Calculated properties

Within ωB97X-D3(BJ), the SiH2I + SiH3I abstraction channel of the gas-phase SiH2I2 + SiH3 reaction is found to have a S(TS) − S(separated reactants) at 298 K and 1 bar on the doublet spin surface of -149.5 J/(mol K) and a ΔZPE‡ (doublet, relative to separated reactants) of 8.3 kJ/mol.

Within ωB97X-D3(BJ), the gas-phase protolysis RuCp2 + HI → RuCpI + CpH is found to have an entropy of activation at 298 K with respect to the free reactants (singlet channel, 1 bar standard state) of -128.2 J/(mol K) and a ZPE contribution to ΔH‡ relative to the separated reactants on the singlet surface of 11.3 kJ/mol.